Simulation summary

The reaction Ru(EtCp)2 → C14H17Ru* + H* (by C-H scission; Ru(EtCp)2 = bis(ethylcyclopentadienyl)ruthenium) at a full inhibitor layer of acetylacetone (enol) (bound by Hacac → C5H7O2* + ½ H2; 2.7 per nm²) on bare Cu(111) (1.48 nm² cell, gas at 10 Pa) was studied in transition-state theory on r²SCAN+rVV10 (remark: not checked against measurements; an unconfirmed saddle; assumes that the H is carried off; the inhibitors move aside, over an unknown barrier; with estimated vibrations), where its log₁₀ of the net reaction rate per surface site (s⁻¹) at 150 °C, side reactions ignored equals -10.7, its log₁₀ of the net reaction rate per surface site (s⁻¹) at 250 °C, side reactions ignored equals -8.8 and its log₁₀ of the net reaction rate per surface site (s⁻¹) at 350 °C, side reactions ignored equals -7.4.
NH2(ads) on clean Mo(110) (intact molecule, surface coverage 0.89 nm^-2) was studied in r²SCAN+rVV10, where its substrate deformation energy E_def,sub equals 0.14 eV, its ΔE_def of the adsorbate equals 0.02 eV, its interaction energy (E_int) of the distorted fragments, adsorbate and surface equals -3.95 eV, its E_ads,nl (nonlocal dispersion part of the adsorption energy) equals -0.16 eV, its change in zero-point vibrational energy on adsorption equals 0.19 eV and its maximum harmonic frequency of the adsorbate equals 3507 1/cm.
Within r²SCAN + T-matrix and Boltzmann transport, substitutional Hf on the Zn site (HfZn) in ZnInGaO4 [R3m] (ordered model, q = +2, n_def = 1×10²⁰ cm⁻³, without phonon-carrier scattering) (remark: this method missed its lab check on dopants that give free carriers; the defect's scattering is probably a little low; the real, disordered material conducts heat much less well) is found to have a 300 K lattice thermal conductivity k⊥c of 20.9 W m⁻¹ K⁻¹ and a c-axis lattice thermal conductivity κL at room temperature of 16.6 W m⁻¹ K⁻¹.
Interstitial N (N_i) in wurtzite GaN [P63mc] (charge +2, C1 but nearly Cs symmetry, local vibrational mode: the 2nd highest of 3, mostly of atoms other than the defect's N, in a phonon gap) was studied in HSE06 at r²SCAN's lattice (remark: its lab check passed, but had no case like this), where its harmonic frequency equals 473 1/cm.
Within r²SCAN ΔSCF on r²SCAN+rVV10 geometries, a surface Al atom (bonded to 3 N, and to Cl of the adsorbate; level with the adsorbate-free surface's top heavy atom; Al-N 1.85 to 1.91 Å, Al-adsorbate Cl 2.34 Å; one of 2 alike) beside reacted AlCl3 (split into AlCl2 (on Al and N) and Cl (on Al)) on clean AlN(10-10) (surface coverage 1.08 nm⁻²) (remark: its lab check passed, but had no case like this; its calibration, in a metal, may not carry over; other products may be lower) is found to have an Al 2p3/2 core-level binding energy (CLBE, from the surface's pre-adsorption vacuum level, aligned to one measured peak) of 78.78 eV.
Ti [P63/mmc] ([10-10] tensile deformation with full transverse and shear relaxation) was studied in RPBE (remark: not checked against measurements; in r2SCAN the structure is unstable, or nearly so, even before it's strained; sensitive to the electronic smearing; earlier instabilities weren't tested), where its engineering tensile strain at peak stress equals 20 %.
the gas-phase reaction Mo(O)HBr2 → MoOBr + HBr was studied in transition-state theory on r²SCAN-D4//PBE0-D3(BJ) (remark: not checked against measurements; the saddle lies below the separated products; the products need a change of spin), where its log10 of the high-pressure-limit rate constant in s⁻¹ at 200 °C equals -13.2, its log10 of the high-pressure-limit rate constant in s⁻¹ at 300 °C equals -8.5 and its log10 of the high-pressure-limit rate constant in s⁻¹ at 400 °C equals -5.2.
Within HISS, a silicon divacancy (VSi–VSi) in 4H-SiC (hh configuration (hexagonal Si site + hexagonal Si site), total magnetic moment 6 μB for q = -2 and 5 μB for q = -3, metastable configuration for q = -2) (remark: the same atoms are lower as another defect; the spin is unsure; the pair isn't bound at some charges; this method missed its lab check) is found to have a transition level ε(2−/3−) measured from the VBM of 2.44 eV and a transition level ε(2−/3−) measured down from the CBM of 1.24 eV.
Within r²SCAN with half a core hole, the mean spectrum of 8 random O atoms in a-In–Ga–Zn–O with cation ratio In:Ga:Zn = 2:2:1 (non-defective cell, melt-quench realization 4, spectrum broadened by 1 eV, photon energies calibrated using the experimental ZnO peak) (remark: not checked against measurements; a learned potential made the glass) is found to have a maximum cross-section σ_max of the 1st of 3 O K-edge absorption peaks of 0.95 Mb, a σ_peak (O K-edge, 2nd of 3 peaks) of 0.90 Mb and a peak absorption cross section σ_peak at the oxygen K edge (3rd peak out of 3) of 0.83 Mb.
Within harmonic transition-state theory on r²SCAN+rVV10//rev-vdW-DF2, CH3C(C)O* → CH3CC* + O* on the Al-terminated RuAl(100) surface (remark: the same calculation in rev-vdW-DF2 missed its lab check on barriers) is found to have a log10 of the forward rate constant in s⁻¹ at 200 °C of -3.9, a log10 of the forward rate constant in s⁻¹ at 300 °C of -0.9, a log10 of the forward rate constant in s⁻¹ at 400 °C of 1.2 and a log10 of the reverse reaction rate per site in s⁻¹ at unit coverages and 300 °C of 2.9.
The reaction MoF6 → MoF5* + F* on bare amorphous Al2O3 (1.11 nm² cell) was studied in optB88-vdW//r²SCAN+rVV10 (remark: r2SCAN+rVV10 missed its lab check on barriers; a higher saddle may lie on the way; one patch of a glass that a learned potential made; the adsorbed molecule has a nearly broken bond), where its energy barrier with respect to the adsorbed state equals 0.08 eV.
Substitutional vanadium on the In site in ZB InP (charge state 0, 2 unpaired spins, defect concentration 1e20 cm⁻³) was studied in r²SCAN + T-matrix and Boltzmann transport (remark: this method missed its lab check; leaves out scattering by the defect's spin or reorientation), where its lattice thermal conductivity κL at room temperature for a boundary mean free path of 20 nm equals 3.97 W m⁻¹ K⁻¹, its lattice thermal conductivity κL at room temperature for a boundary mean free path of 100 nm equals 9.20 W m⁻¹ K⁻¹ and its lattice thermal conductivity κL at room temperature for a boundary mean free path of 1000 nm equals 20.1 W m⁻¹ K⁻¹.
W_In-H complex near the a-HfO2/a-In3GaZn2O8 interface (1.3 Å from interface 1 on the amorphous In3GaZn2O8 side) was studied in TASK (remark: one site in one model; a metastable level in HSE06; the glass itself may hold the carrier; includes a wider rearrangement of the stack; its depth differs with its charge; the same calculation in HSE06 missed its lab check), where its E(+3/+2) − EV, with EV of amorphous In3GaZn2O8 equals 1.86 eV.
Within r²SCAN+rVV10, a surface Ir atom (bonded to H, O and 9 Ir; 1.2 Å below the adsorbate-free surface's top heavy atom; one of 2 alike) beside reacted H2 (split into 2 × H (on Ir)) on (2×2)-O_fcc/Ir(111) at θ_O = 0.25 (surface coverage 0.98 nm⁻²) (remark: other products may be lower) is found to have an Ir-H bond distance of 1.92 Å, an Ir-O bond distance of 2.04 Å, a d_min(Ir–Ir) of 2.62 Å and a largest bond length d(Ir–Ir) of 2.84 Å.
Within scalar-relativistic r²SCAN, the zirconium–technetium neutral-atom pair in isolation (lowest electronic state located, positive if the negative end points away from Tc) is found to have a dipole moment at a separation of 0.7 Å of -2.58 D, a dipole moment at a separation of 0.8 Å of -1.28 D, a dipole moment at a separation of 0.9 Å of -1.19 D, a dipole moment at a separation of 1 Å of -1.74 D, a dipole moment at a separation of 1.1 Å of -2.21 D and a dipole moment at a separation of 1.2 Å of -2.40 D.
Within B2GP-PLYP-D3(BJ)//ωB97X-D3(BJ), the gas-phase dissociative electron attachment e⁻ + Ge(hmds) → Ge + hmds⁻ (hmds: bis(trimethylsilyl)amido) (remark: not checked against measurements; an atom's spin-orbit lowering may be too small) is found to have a thermochemical threshold at 0 K of 1.32 eV.
the aqueous cleavage of the Si-Cl bond of Si(OSiH3)3-Cl (a cluster model of SiO2 with leftover Cl) by acid hydrolysis with H3O⁺ (with 3 extra explicit water molecules and 1 M etchant, via an associative route) was studied in r²SCAN-D4/SMD//B3LYP-D4 (remark: this method missed its lab check; the change with temperature is unreliable; probably too high, as the hydronium must stay beside the bond), where its lg(k/s⁻¹) per bond from Eyring theory at 80 °C and c(etchant) = 1 mol/L equals -0.7 and its lg(k/s⁻¹) per bond from Eyring theory at 160 °C and c(etchant) = 1 mol/L equals -0.3.
Within r²SCAN with a full core hole, an O atom (neighbours Ga at 1.84 Å (which has 4 O), Ga at 1.87 Å (4 O), Ga at 2.01 Å (5 O)) in amorphous form of Ga2O3 (non-defective cell, melt-quench realization 4, spectrum broadened by 1 eV, photon energies calibrated using the experimental ZnO peak) (remark: not checked against measurements; a learned potential made the glass) is found to have a maximum cross-section σ_max of the 1st of 3 O K-edge absorption peaks of 1.21 Mb, a σ_peak (O K-edge, 2nd of 3 peaks) of 0.74 Mb and a peak absorption cross section σ_peak at the oxygen K edge (3rd peak out of 3) of 0.51 Mb.
Within r²SCAN+rVV10, HfI4 adsorbed on amorphous Si3N4 with 4.3 NH2 and 4.3 NH per nm² (coverage 0.86 per nm², intact) (remark: not checked against measurements; one small patch, and a learned potential made the glass; the surface is metastable, as it has a lower form; at best metastable, as a reacted form is lower in r2SCAN+rVV10) is found to have an adsorption energy (negative if bound) of -1.93 eV.
the gas-phase reaction SbH2(iBu) → SbH3 + Me2C=CH2 was studied in ωB97M-V//PBE0-D3(BJ) (remark: not checked against measurements), where its ΔH^‡(298 K), single step equals 250.7 kJ/mol, its activation Gibbs energy ΔG‡ at 298 K and 1 bar for a single step equals 251 kJ/mol, its activation Gibbs energy ΔG‡ at 500 K and 1 bar for a single step equals 250 kJ/mol and its activation Gibbs energy ΔG‡ at 700 K and 1 bar for a single step equals 249 kJ/mol.
Within HSE06 (partly with r²SCAN force constants) + T-matrix and Boltzmann transport, substitutional Sb on the B site (SbB) in cubic BP (neutral charge state) (remark: the same calculation in r2SCAN missed its lab check; rough, as it's largely extrapolated to long waves; rough, as its electronic state depends on the k-points) is found to have a lattice thermal conductivity at room temperature for a defect concentration of 1 × 10²¹ cm⁻³ of 33.0 W m⁻¹ K⁻¹.
Within PW6B95-D3(BJ)//ωB97X-D3(BJ), the gas-phase reaction Si(CH3)2(N(CH3)2)2 + cyclo[OSiH2OSiH2] → Si(CH3)2(N(CH3)2)(OSiH2OSiH2N(CH3)2) (second reactant: a molecular model of a siloxane ring of two Si; surface modeled: silica) (remark: not checked against measurements) is found to have an enthalpy of reaction at 298 K of -161.0 kJ/mol.
O interstitial in an Mo(110)/amorphous Al2O3/Mo(110) stack (d = 2.1 Å from the electrode's outermost plane, interface 1, 8.9×10¹³ cm^-2) was studied in LAK (remark: one site in one model; only its sign was checked against measurements), where its ΔΦB,n (> 0 when the effective work function increases) equals -0.06 eV.
Within r²SCAN+rVV10, Gd-substituted polar orthorhombic HfO2 with Gd on 12.5% of cation sites and 3.12% of the O sites vacant to compensate it ((111) film, +2% epitaxial strain, one Hf28Gd4O62 SQS supercell) is found to have a crystal density of 9.890 g cm⁻³ and an ω_eff of the polar phonons of 254 1/cm.